Calculations on substitutional Zr on the Ru site at the Σ3 (111)[1-10] symmetric tilt grain boundary of CsCl-type RuAl (one solute atom per 0.62 nm²) with RPBE (remark: not checked against measurements) yield a solute segregation energy to the energetically preferred site from a substitutional site in bulk RuAl (negative if bound) of -0.26 eV.